Calculated properties

r²SCAN predicts that KOs(PO$_{4}$)$_{2}$ in R-3 has a distance to the convex hull of 9 meV atom⁻¹, a cohesive energy of 5.21 eV per atom, a mass per unit volume of 4.16 g/cm³ and a SOC-corrected formation energy of -2.004 eV per atom. r2SCAN+rVV10 predicts that C18H20N2O4S2 in P-1 has an elastic tensor component C$_{24}$ of -19.0 GPa, an elastic tensor component C$_{25}$ of -8.3 GPa, an elastic tensor component C$_{26}$ of 14.9 GPa, an elastic tensor component C$_{34}$ of -5.3 GPa, an elastic tensor component C$_{35}$ of -2.1 GPa and an elastic tensor component C$_{36}$ of 3.9 GPa. r2SCAN+U+rVV10 predicts that MoF$_{5}$ in C2/c has a mean Mo spin magnetic moment including the spin polarization it induces of 1 μ_B. r²SCAN predicts that MgRhIn in P42/mmc has a ρλ along the worst axis of 24.4 ×10⁻¹⁶ Ω m². r²SCAN gives AgSbOS in Pbcm an electron m* (∥ c) of 0.37 m0, an electron effective mass along a of 0.85 m0 and an electron effective mass along b of 1.3 m0. r²SCAN predicts that BaNi$_{2}$Ga$_{3}$ in Cmcm has a Ni–Ga nearest-neighbor distance of 2.43 Å and a Ba–Ga nearest-neighbor distance of 3.30 Å. r²SCAN predicts that BiCmV2O8 in I-4m2 has a Bader partial charge averaged over Bi sites of 2.16 e, a mean net atomic charge of curium from Bader analysis of 2.24 e, a Bader partial charge averaged over V sites of 2.26 e and a Bader partial charge averaged over O sites of -1.11 e. r²SCAN gives InPaV2O8 in I-4 an in-plane electron effective mass m*$_{ab}$ of 17 m0 and an electron m* (∥ c) of 36 m0. r²SCAN predicts that K$_{2}$SeS$_{2}$O$_{6}$ in P2$_{1}$/c has a number of 3p electrons per potassium atom in filled states of 6.0, a K 3p-band center vs. VBM (occupied states) of -11.91 eV, a number of 4p electrons per selenium atom in filled states of 4.2, a Se 4p-band center vs. VBM (occupied states) of -1.70 eV, a number of 3p electrons per sulfur atom in filled states of 1.5 and a S 3p-band center vs. VBM (occupied states) of -6.72 eV. r²SCAN gives MgNi$_{5}$Al$_{6}$ in Cmmm an average atomic basin volume of magnesium from Bader analysis of 5.0 Å^3, an average atomic basin volume of nickel from Bader analysis of 19.5 Å^3 and an average atomic basin volume of aluminum from Bader analysis of 7.9 Å^3. r²SCAN predicts that MnGa in C2/m has an average atomic basin volume of manganese from Bader analysis of 12.9 Å^3 and an average atomic basin volume of gallium from Bader analysis of 15.8 Å^3. r²SCAN gives NbMn$_{4}$Al in F-43m an ε$_{2}$ at 3 eV excluding the intraband (Drude) term of 18 and an ε$_{2}$ at 5 eV excluding the intraband (Drude) term of 9.7. r²SCAN gives PdAg2S in Cmcm a bulk modulus B of 84 GPa. r2SCAN+rVV10 predicts that AgSb4Te7 in P-3m1 has an Ag–Te nearest-neighbor distance of 2.94 Å and a Sb–Te nearest-neighbor distance of 2.99 Å. r2SCAN+rVV10 predicts that rubidium yttrium uranium telluride (Rb2Y2UTe6) in C2/m has a number of 4p electrons per rubidium atom in filled states of 6.0, a Rb 4p-band center vs. VBM (occupied states) of -11.24 eV, a number of 4d electrons per yttrium atom in filled states of 1.8, a number of 6d electrons per uranium atom in filled states of 2.4, a number of 5f electrons per uranium atom in filled states of 2.9 and a U 5f-band center vs. VBM (occupied states) of -0.48 eV. r2SCAN+U gives Fe$_{2}$VO$_{4}$ in C2/m a volume of 10.8 Å³/atom. r2SCAN+rVV10 predicts that CaZnSb$_{2}$ in Pnma has a Zn–Sb nearest-neighbor distance of 2.75 Å, a minimum Sb–Sb interatomic distance of 2.91 Å and a Ca–Sb nearest-neighbor distance of 3.27 Å. r²SCAN gives Mg3Rh2Pd in Cmmm an elastic tensor component C$_{44}$ of 74.6 GPa, an elastic tensor component C$_{55}$ of 74.5 GPa and an elastic tensor component C$_{66}$ of 50.6 GPa. r2SCAN + spin-orbit coupling predicts that TlPdIO$_{6}$ in P312 has a valence-band spin splitting Δ$_{v}$ of 0.00 meV and a conduction-band spin splitting of 50 meV. r2SCAN+U+rVV10 shifted to the HSE06 gap gives K3AgMnCl6 in R-3c a RI (long-wavelength limit) of 1.70, an electronic dielectric constant of 2.90, a RI at 589 nm of 1.73, a Δn (long-wavelength limit) of 0.028, a birefringence Δn at 589 nm of 0.030 and an Abbe value of 44. r2SCAN+rVV10 gives GeCPH6Cl3 in P1 a CBM effective mass of 0.76 m0. r²SCAN gives Ag$_{9}$Si$_{2}$O$_{8}$(NO$_{3}$) in P1 a CBM effective mass of 0.56 m0. r²SCAN gives SrCaCu$_{2}$Si$_{2}$ in P-3m1 a bulk modulus B of 66 GPa. r²SCAN predicts that KIrZnH6 in P312 has an in-plane (ab) hole effective mass of 1.1 m0 and a c-axis hole effective mass of 3.9 m0. r2SCAN+rVV10 shifted to the HSE06 gap gives LiAgHg$_{2}$Br$_{6}$ in R-3 a refractive index perpendicular to the c axis at 589 nm of 2.35 and a n (E ∥ c, λ = 589 nm) of 1.96. r²SCAN predicts that HfCd in P4/nmm has a modulus of rigidity of 39.1 GPa, an E of 102 GPa, a Poisson's ratio (μ) of 0.31, a mass per unit volume of 11.3 g/cm³, a bulk modulus under hydrostatic loading of 87.3 GPa and an A$_{U}$ of 2.2. r²SCAN predicts that Ca$_{2}$InN in Cmcm has a C$_{abs}$/V of a small sphere in water (400–700 nm) of 23 μm²/μm³ and a C$_{abs}$/V of a small sphere in water (700–1350 nm) of 5.5 μm²/μm³. HSE06 gives Ba$_{2}$AgBi in P4/mmm a calculated E$_{gap}$ with SO coupling of 0.00 eV. r²SCAN gives Ba$_{8}$Bi$_{10}$O$_{27}$ in R-3 an enthalpy of formation of -1.84 eV per atom. r2SCAN + spin-orbit coupling predicts that AgHfF$_{5}$ in Immm has a valence-band spin splitting Δ$_{v}$ of 0.00 meV, a coefficient α of the SOC-induced valence-band spin splitting of 0.00 eV Å, a conduction-band spin splitting of 0.00 meV and a SOC-induced spin-splitting parameter α (conduction band) of 0.00 eV Å. r2SCAN+U gives Sr$_{2}$TaWO$_{6}$ in Fm-3m a Bader partial charge averaged over Sr sites of 1.65 e, a Bader partial charge averaged over Ta sites of 2.93 e, a Bader partial charge averaged over W sites of 2.12 e and a Bader partial charge averaged over O sites of -1.39 e. r2SCAN+U gives ZnNiSnO(PO$_{4}$)$_{2}$ in Pnma a spin splitting between the valence band edges of 0.56 eV and a conduction band edge splitting ΔE$_{c}$ between spin channels of 0.02 eV.